PBE0-D3(BJ)//ωB97X-D3(BJ) predicts that the gas-phase dissociative ionization e⁻ + SiF2(NH2) → SiF(NH2) + F⁺ + 2 e⁻ (remark: not checked against measurements) has a thermochemical threshold energy at 0 K of 21.97 eV.

PBE0-D3(BJ)//ωB97X-D3(BJ) predicts that the gas-phase EI fragmentation GeH₂(PH₃) + e⁻ → [GeH(PH₃)]⁺ + H + 2e⁻ (remark: not checked against measurements) has a thermochemical threshold energy at 0 K of 9.63 eV.

B2GP-PLYP-D3(BJ)//ωB97X-D3(BJ) gives the gas-phase dissociative ionization e⁻ + Co(MeCp)(CO)2 → Co(MeCp)(CO)⁺ + CO + 2 e⁻ (remark: not checked against measurements; the double hybrid and the other functionals disagree; a ground state's spin is unsure) a thermochemical threshold energy at 0 K of 10.30 eV.

CCSD(T)//ωB97X-D3(BJ) predicts that the gas-phase ion-pair formation e⁻ + SiMe3(NCO) → SiMe3⁺ + NCO⁻ + e⁻ (remark: not checked against measurements) has a thermochemical threshold energy at 0 K of 8.07 eV.

ωB97M-V//ωB97X-D3(BJ) gives the gas-phase dissociative ionization e⁻ + MoMe(CO)2 → Mo(CO)2⁺ + CH3 + 2 e⁻ (remark: not checked against measurements) a thermochemical threshold energy at 0 K of 9.20 eV.

ωB97M-V//ωB97X-D3(BJ) gives the gas-phase dissociative ionization e⁻ + MoCp(OH) → MoCp + OH⁺ + 2 e⁻ (remark: not checked against measurements) a thermochemical threshold energy at 0 K of 18.32 eV.

CCSD(T)//ωB97X-D3(BJ) predicts that the loss of Cl⁻ from TiCl(NH₂) on gas-phase electron attachment to leave neutral Ti(NH₂) (remark: not checked against measurements) has a thermochemical threshold energy at 0 K of 1.65 eV.

r2SCAN-D4//ωB97X-D3(BJ) predicts that the gas-phase dissociative ionization e⁻ + n-C3F7I → CF2ICF2⁺ + CF3 + 2 e⁻ (parent molecule: heptafluoro-1-iodopropane) has a thermochemical threshold energy at 0 K of 11.91 eV.

CCSD(T)//ωB97X-D3(BJ) predicts that the gas-phase ion-pair formation e⁻ + GeFI2 → GeI2⁺ + F⁻ + e⁻ (remark: not checked against measurements) has a thermochemical threshold energy at 0 K of 9.03 eV.

PBE0-D3(BJ)//ωB97X-D3(BJ) predicts that NH₂⁻ formation via the gas-phase ion-pair process P(NH₂) + e → NH₂⁻ + P⁺ + e (remark: not checked against measurements; a ground state's spin is unsure) has a thermochemical threshold energy at 0 K of 13.17 eV.

B2GP-PLYP-D3(BJ)//ωB97X-D3(BJ) predicts that the gas-phase DEA reaction SO₂I₂ + e⁻ → SOI₂⁻ + O (remark: not checked against measurements) has a thermochemical threshold energy at 0 K of 1.07 eV.

ωB97M-V//ωB97X-D3(BJ) gives H⁺ fragment ion production via e⁻ + MoH₆ → MoH₅ + H⁺ + 2e⁻ in the gas phase (remark: not checked against measurements) a thermochemical threshold energy at 0 K of 15.99 eV.

CCSD(T)//ωB97X-D3(BJ) predicts that the gas-phase dissociative electron attachment e⁻ + AlH2(nPr) → AlH2⁻ + nPr (remark: not checked against measurements) has a thermochemical threshold energy at 0 K of 2.17 eV.

r2SCAN-D4//ωB97X-D3(BJ) predicts that the gas-phase dissociative electron attachment e⁻ + ZrCpMe3 → ZrMe3 + Cp⁻ (remark: not checked against measurements) has a thermochemical threshold energy at 0 K of 2.51 eV.

PBE0-D3(BJ)//ωB97X-D3(BJ) predicts that F⁺ fragment ion production via e⁻ + GeF₃(NH₂) → GeF₂(NH₂) + F⁺ + 2e⁻ in the gas phase (remark: not checked against measurements) has a thermochemical threshold energy at 0 K of 22.59 eV.

ωB97M-V//ωB97X-D3(BJ) predicts that the gas-phase dissociative electron attachment e⁻ + GaMe(NiPr2) → GaMe + NiPr2⁻ (remark: not checked against measurements) has a thermochemical threshold energy at 0 K of 0.67 eV.